β-silicon nitride, silicon self-interstitial, spin state with total moment 1 μB for defect charge -3 and 0 μB for defect charge -4, metastable form of the defect at charge -3 by r2SCAN (remark: an unsure charge correction; such values missed their lab check) -> emission width at 0 K (hole capture at charge -4) 0.58 eV
monoclinic HfO2 (space group P21/c), Al on Hf's site, net spin 1 μB at charge 0 and 0 μB at charge -1 by HISS (remark: the same atoms are lower as another defect; such values missed their lab check) -> emission width at 0 K (electron capture at charge 0) 0.57 eV
wurtzite gallium nitride, iridium-for-gallium substitution, total spin moment of 2 μB in the 0 charge state and 3 μB in the -1 charge state by DD-r²SCAN (remark: such values missed their lab check) -> emission width at 0 K (hole capture at charge -1) 0.37 eV
diamond cubic silicon (space group Fd-3m, No. 227), complex of a substitutional gold impurity and a substitutional antimony impurity, total spin moment of 2 μB in the 0 charge state and 1 μB in the -1 charge state by r2SCAN (remark: the spin is unsure; such values missed their lab check) -> emission width at 0 K (hole capture at charge -1) 0.09 eV
4H-silicon carbide, iron interstitial, spin state with total moment 3 μB for defect charge +1 and 2 μB for defect charge 0, metastable form of the defect at charge 0 by r2SCAN (remark: such values missed their lab check) -> emission width at 0 K (electron capture at charge +1) 0.29 eV, emission width at 0 K (hole capture at charge 0) 0.39 eV